Calculated properties

RuRhGa2 [P4/mmm]; PBEsol; average volume per atom: 13 Å³/atom
As4S3Se3 [Cm], -0.75% biaxial strain in the (100) plane; PBE+D3(BJ); average volume per atom: 21 Å³/atom